compound, system, theory, remark, result
SiMe3(NMe2) adsorbed on bare β-Ga2O3(010), "non-dissociative adsorption, θ = 0.73 nm⁻²", r2SCAN+rVV10, "the surface is metastable, as it has a lower form", "shortest interfacial N-Ga bond, adsorbate N to substrate Ga 2.06 Å; largest Δd(Si-N) on adsorption 0.121 Å; largest Δd(C-N) on adsorption 0.043 Å; largest Δd(Si-C) on adsorption -0.015 Å"
a free-standing (001) film of 2 cation layers cut from monoclinic (P21/c) HfO2, with 2 × (O replaced by 2 F) on each face per 26 Å² cell, r2SCAN+rVV10, not checked against measurements, "interlayer relaxation between cation layers 1 and 2 relative to the bulk (numbered from the surface, averaged over both faces) 1.8 %"